First-principles data

[DFT-r2SCAN] near-interface H interstitial in nitrided SiO2/4H-SiC on the polar faces, 4.7 Å into the 4H-SiC from interface 2, the C face, (000-1), of 4H-SiC against nitrided SiO2, bonded to 1 C at charge +1, bonded to 4 Si at charge -1 (remark: one site in one model; shallow levels aren't counted; its depth differs with its charge): most stable defect charge state at the valence-band edge of 4H-SiC = 1 e, equilibrium charge state at E_F = E_C in 4H-SiC = -1 e